| Formula | Symmetry | Case | Theory | Spin population summed over all C atoms [electrons] | Spin population summed over all S atoms [electrons] | Spin population summed over all Si atoms [electrons] |
|---|---|---|---|---|---|---|
| 4H-SiC | P63mc | point defect S_{Si}, 4H, Si(k) site, q = -1, S = 1/2, approx. Cs symmetry | PBEsol on HSE06 geometries | 0.60 | 0.15 | 0.25 |